[r²SCAN+rVV10 shifted to the HSE06 gap] AgPb5Cl12 (C2/m): n at 589 nm along the indicatrix axis 36° from the crystallographic c axis = 1.97, index of refraction at 52° to the a-axis for a wavelength of 589 nm = 2.08, index of refraction for b-polarized light (589 nm) = 2.26
[r²SCAN+rVV10 shifted to the HSE06 gap] NbI2Br2 (Immm): refractive index along the a axis at 589 nm = 3.27, index of refraction for b-polarized light (589 nm) = 3.23, refractive index n_c at 589 nm = 2.91
[r²SCAN+U shifted to the HSE06 gap] Ba2CmWO6 (C2/m): index of refraction for b-polarized light (589 nm) = 2.37, n at 589 nm along the indicatrix axis 13° from the crystallographic c axis = 2.38, index of refraction at 48° to the a-axis for a wavelength of 589 nm = 2.47
[r²SCAN+U+rVV10 shifted to the HSE06 gap] Ni(UO2)2(AsO4)2·12H2O (P-1): index of refraction at 18° to the a-axis for a wavelength of 589 nm = 1.59, n(589 nm) at 17° from the b axis = 1.59, n (λ = 589 nm, E nearly ⊥ ab) = 1.67
[r²SCAN+rVV10 shifted to the HSE06 gap] NaBaNpCl6 (P-31c): n_o(589 nm) = 1.67, refractive index n_c at 589 nm = 1.66
[r²SCAN shifted to the HSE06 gap+SOC] SrBeTh2N4 (Cmcm): refractive index along the a axis at 589 nm = 2.73, index of refraction for b-polarized light (589 nm) = 2.64, refractive index n_c at 589 nm = 2.59
[r²SCAN+rVV10 shifted to the HSE06 gap] Ba2HfS4 (Pnma): refractive index along the a axis at 589 nm = 2.39, index of refraction for b-polarized light (589 nm) = 2.35, refractive index n_c at 589 nm = 2.30
[r²SCAN+rVV10 shifted to the HSE06 gap] Tl3TiCl7 (Cm): 589 nm index of refraction with vibration direction approximately normal to (100) = 2.20, index of refraction for b-polarized light (589 nm) = 2.38, n at 589 nm along the indicatrix axis 5° from the crystallographic c axis = 2.55